Calculated properties

Q: What does rev-vdW-DF2 give for the band of the Hf-O stretch of OH bonded to Hf and Zn (one mode per cell) at the reacting site after the step O-H* + ZnEt2 → O-ZnEt* + C2H6 on hydroxylated monoclinic HfO₂(1̄11) with terminal and bridging OH densities of 2.3 and 2.3 nm⁻² respectively (1.3 nm² surface cell) (remark: such values missed their lab check in r2SCAN+rVV10; the product may have lower forms)?
A: The harmonic frequency ω is 460 cm-1.

Task: estimate the r2SCAN+rVV10 result for a gain peak (mostly the umbrella of CH3 bonded to three Mo) in the infrared difference spectrum (after less before, reacting groups only, field normal to the surface, 20 cm-1 line width) of the step NMe2* → NMe* + CH3* (earlier: NMe2 is adsorbed alone) on clean Mo(110) surface (1.1 nm² surface cell) (remark: such values missed their lab check in r2SCAN+rVV10; the product may have lower forms).
Answer: harmonic frequency ω 1253 cm-1

Q: What does GGA-PBEsol give for the band of the bend of OH bonded to Si (the lower in wavenumber of 2 such; one mode per cell) at the reacting site after the step O-SiH2I* + H2O → O-SiH2(OH)* + HI (earlier: SiH2I2 binds at O-H and loses I as HI) on α-cristobalite SiO2(101) with 4.9 single silanols per nm² (1.6 nm² cell) (remark: such values missed their lab check in r2SCAN+rVV10; the product may have lower forms)?
A: The harmonic frequency ω is 1050 cm-1.

Q: What does r2SCAN+rVV10 give for a loss peak (mostly the Si-H stretch of SiH2 bonded to N and O; the lower in wavenumber of 2 such) in the infrared difference spectrum (after less before, reacting groups only, field normal to the surface, 20 cm-1 line width) of the step O-H* + O-SiH2(NHtBu)* → (O)2SiH2* + tBuNH2 (earlier: SiH2(NHtBu)2 binds at O-H and loses NHtBu as tBuNH2) on amorphous InGaZnO₄ surface model (OH coverage = 6.9 nm⁻²) (1.2 nm² surface cell) (remark: such values missed their lab check in r2SCAN+rVV10; one small patch, and a learned potential made the glass; the product may have lower forms)?
A: The harmonic frequency ω is 2156 cm-1.

Q: What does r2SCAN+rVV10 give for the band of the bend of NH bonded to two Si (the higher in wavenumber of 2 such; one mode per cell) at the reacting site before the step N-H* + N-Hf(NH2)3* → (N)2Hf(NH2)2* + NH3 (earlier: HfCl4 binds at N-H and loses Cl as HCl, then NH3 replaces the grafted group's Cl with NH2, releasing HCl (three times)) on β-Si₃N₄(0001) with NH₂ and NH coverages of 6.0 and 6.0 nm⁻² (1.5 nm² surface cell) (remark: such values missed their lab check in r2SCAN+rVV10)?
A: The harmonic frequency ω is 1272 cm-1 and the harmonic wavenumber after deuteration (H → D) is 1022 cm-1.

Task: estimate the GGA-PBEsol result for the band of the O-H stretch of hydrogen-bonded OH bonded to three Al (one mode per cell) at the reacting site after the step O-SiMe3* + Al2Me6 → O-Al2Me5* + SiMe4 (earlier: SiMe3(NMe2) binds at O-H and loses NMe2 as HNMe2) on hydroxylated α-Al2O3(0001), with 15.3 bridging OH per nm² (1.4 nm² cell) (remark: such values missed their lab check in r2SCAN+rVV10; the product may have lower forms).
Answer: harmonic frequency ω 2950 cm-1

Q: What does rev-vdW-DF2 give for the band of the skeletal bend at CH bonded to two C and Ru (mixed with the antisymmetric Ru-C stretch of CH bonded to two C and Ru; the lower in wavenumber of 2 such; 2 modes per cell) at the reacting site after the step RuCp2 → Ru(C5H5)* + C5H5* on clean Al(111) surface (1.1 nm² surface cell) (remark: such values missed their lab check in r2SCAN+rVV10; the product may have lower forms)?
A: The intensity-weighted mean harmonic frequency is 561 cm-1.

Q: What does GGA-PBEsol give for the band of the C-C stretch of CH3 bonded to C (mixed with the rock of CH3 bonded to C; one mode per cell) at the reacting site after the step Ge-H* + Hf(NEtMe)4 → Ge-NEtMe* + HfH(NEtMe)3 on H-terminated Ge(100)-(2×1) (one H per dimer atom) (1.3 nm² surface cell) (remark: the product may have lower forms)?
A: The harmonic frequency ω is 1049 cm-1.

Task: estimate the r²SCAN result for B on C's site next to interstitial F in 4H-SiC in P63mc (4H polytype, charge +1, Cs symmetry, local vibrational mode: the 2nd highest of 2, in a phonon gap) (remark: its lab check passed, but had no case like this).
Answer: harmonic frequency ω 667 cm-1 and harmonic vibrational frequency with the defect's ¹¹B replaced by ¹⁰B 673 cm-1

Task: estimate the GGA-PBEsol result for the band of the antisymmetric C-H stretch of CH3 bonded to Ir (2 modes per cell) at the reacting site before the step Me* → CH2* + H* (earlier: Me is adsorbed alone) on clean Ir(111) surface (1.0 nm² surface cell) (remark: such values missed their lab check in r2SCAN+rVV10).
Answer: intensity-weighted mean harmonic frequency 3041 cm-1

Q: What does rev-vdW-DF2 give for the band of the scissor of SH2 bonded to Zn (3 modes per cell) at the reacting site before the step S-H* + MoO2Cl2 → S-MoO2Cl* + HCl on zinc-blende ZnS(110), with one H2S for each top Zn, a third of them split into SH and H (1.2 nm² cell)?
A: The intensity-weighted mean harmonic frequency is 1117 cm-1.

Q: What does HSE06 give for C on S's site next to C on S's site in 2H-WS2 in P63/mmc (2H polytype, at the measured lattice, charge -2, D3h symmetry, local vibrational mode: the highest of 5, shared by the defect's C and C, 2-fold degenerate)?
A: The harmonic frequency ω is 738 cm-1.

Task: estimate the rev-vdW-DF2 result for the band of the symmetric Ru-O stretch of O bonded to three Cu and Ru (mixed with the antisymmetric Cu-O stretch of O bonded to three Cu and Ru; one mode per cell) at the reacting site after the step RuO4 → RuO3* + O* on bare Cu(111) (0.9 nm² cell) (remark: such values missed their lab check in r2SCAN+rVV10; the product may have lower forms).
Answer: harmonic frequency ω 583 cm-1

Task: estimate the r²SCAN result for the Mn_{Ga}-B_{Ga} complex in GaN (charge -1, C1 symmetry, local vibrational mode: the 3rd highest of 7, mostly of atoms other than the defect's B, in a phonon gap) (remark: its lab check passed, but had no case like this).
Answer: harmonic frequency ω 513 cm-1

Task: estimate the rev-vdW-DF2 result for the band of the in-plane vibration of H bonded to three Rh (the higher in wavenumber of 2 such; one mode per cell) at the reacting site before the step Br* + H* → HBr (earlier: HBr dissociates at a bond to H) on clean Rh(111) surface (1.0 nm² surface cell) (remark: such values missed their lab check in r2SCAN+rVV10).
Answer: harmonic frequency ω 763 cm-1

Task: estimate the HSE06 at r2SCAN's lattice result for the V_{La}-N_{O} complex in hexagonal La₂O₃ (charge +2, at a 4-fold site of O, C1 symmetry, local vibrational mode: the 3rd highest of 3) (remark: its lab check passed, but had no case like this).
Answer: harmonic frequency ω 853 cm-1

Task: estimate the RPBE at r2SCAN's lattice result for the Si_{Zr}-Ga_{Zr} complex in monoclinic ZrO₂ (charge -1, C1 symmetry, local vibrational mode: the 2nd highest of 3) (remark: its lab check passed, but had no case like this).
Answer: harmonic frequency ω 840 cm-1

Task: estimate the RPBE at r2SCAN's lattice result for the Hᵢ-V_{Cd} complex in CdTe (charge +1, Cs symmetry, local vibrational mode: the highest of 3 found about its light atoms, mainly a stretch of Te-H).
Answer: harmonic mode frequency ω (64-site supercell, Brillouin zone sampled at one point) 1995 cm-1

Q: What does r²SCAN give for Pᵢ in InP (charge 0, Cs symmetry, further mode above the host's phonon bands: the 2nd highest of 3, largest on a P with 1 P and 3 In as neighbours)?
A: The harmonic frequency ω is 352 cm-1.

Q: What does rev-vdW-DF2 give for the band of the Si-H stretch of SiH bonded to two Ge and Si (one mode per cell) at the reacting site after the step SiH3CH3(g) → SiH2CH3* + H* (at the two atoms of one dimer (bare Si and bare Si)) on adsorbate-free Si₀.₂₅Ge₀.₇₅(001)-2×1 (2.5 nm² surface cell) (remark: the product may have lower forms)?
A: The harmonic frequency ω is 2063 cm-1.

Task: estimate the GGA-PBEsol result for the band of the symmetric Mo-O stretch of O bonded to Mo and Zn (one mode per cell) at the reacting site after the step O-H* + MoO2Cl2 → O-MoO2Cl* + HCl on hydroxyl-covered wurtzite-type ZnO(0001) with 5.6 bridged OH groups per nm² (1.1 nm² surface cell) (remark: such values missed their lab check in r2SCAN+rVV10; the slab has an unscreened polarization field; the product may have lower forms).
Answer: harmonic frequency ω 832 cm-1

Task: estimate the r²SCAN result for the Hᵢ-C_{As} complex in AlAs (charge 0, C3v symmetry, local vibrational mode: the highest of 9, mainly a stretch of C-H).
Answer: harmonic frequency ω 2692 cm-1, harmonic mode frequency ω (64-site supercell, Brillouin zone sampled at one point) 2716 cm-1, harmonic frequency with the defect's H replaced by D 1971 cm-1 and harmonic LVM frequency (defect carbon as ¹³C instead of ¹²C) 2685 cm-1

Task: estimate the r2SCAN+rVV10 result for the band of the C-H stretch of CH bonded to two C and two Ru (one mode per cell) at the reacting site after the step RuCp2 → C10H9Ru* + H* (RuCp2 dissociates at a C-H bond of a ring) on O/Ru(0001) at θ = 1/4 ML, hcp hollow sites, (2×2) (1.0 nm² surface cell) (remark: such values missed their lab check in r2SCAN+rVV10; the product may have lower forms).
Answer: harmonic frequency ω 3062 cm-1, fundamental frequency in the Morse oscillator model 2923 cm-1 and harmonic wavenumber after deuteration (H → D) 2262 cm-1

Task: estimate the r²SCAN result for the Si_{Y}-Ge_{Y} complex in cubic Y₂O₃ in Ia3̄ (charge -2, C1 symmetry, local vibrational mode: the 3rd highest of 3, mainly a stretch of O-Si) (remark: its lab check passed, but had no case like this).
Answer: harmonic frequency ω 709 cm-1, harmonic LVM frequency ω with ³⁰Si instead of ²⁸Si as the defect Si atom 704 cm-1 and ¹⁸O-labelled mode wavenumber in the harmonic approximation (label replacing one ¹⁶O at 1.70 Å from the Si of the defect) 690 cm-1

Task: estimate the GGA-PBEsol result for the band of the antisymmetric deformation of CH3 bonded to Ga (mixed with the antisymmetric deformation of CH3 bonded to Si; 4 modes per cell) at the reacting site after the step Ga(CH3)3(g) → Ga(CH3)2* + CH3* (at two bonded surface atoms (bare Si and bare Si)) on Si(110) surface with all other sites capped by H (1.3 nm² surface cell) (remark: the product may have lower forms).
Answer: intensity-weighted mean harmonic frequency 1371 cm-1

Task: estimate the RPBE at r2SCAN's lattice result for the Zn_{Ga}-Si_{Ga} complex in GaP (charge 0, Cs symmetry, local vibrational mode: the 3rd highest of 3).
Answer: harmonic mode frequency ω (64-site supercell, Brillouin zone sampled at one point) 451 cm-1

Q: What does PBEsol at r2SCAN's lattice give for the Oᵢ-Oᵢ complex in ordered Hf₀.₅Zr₀.₅O₂ in Pc (polar orthorhombic phase, Hf and Zr in alternate (001) planes, charge +2, at a 3-fold site of O, C1 symmetry, local vibrational mode: the highest of 3, mainly a stretch of O-O) (remark: its lab check passed, but had no case like this; the structure may be metastable in r2SCAN)?
A: The harmonic mode frequency ω (96-site supercell, Brillouin zone sampled at one point) is 932 cm-1.

Q: What does r²SCAN give for the Hᵢ-V_{O} complex in wurtzite BeO (charge -3, C1 symmetry, local vibrational mode: the highest of 3, mainly a stretch of Be-H) (remark: rough, as the stretch pulls hard on its neighbours)?
A: The harmonic frequency ω is 2096 cm-1, the harmonic mode frequency ω (104-site supercell, Brillouin zone sampled at one point) is 2084 cm-1 and the harmonic frequency with the defect's H replaced by D is 1539 cm-1.

Task: estimate the rev-vdW-DF2 result for the band of the antisymmetric Al-N stretch of NH bonded to three Al (one mode per cell) at the reacting site after the step O-H* + HfCl4 → O-HfCl3* + HCl on OH/H-terminated AlN(101̄0) (one OH on each surface Al, one H on each surface N) (0.9 nm² surface cell) (remark: the product may have lower forms).
Answer: harmonic frequency ω 675 cm-1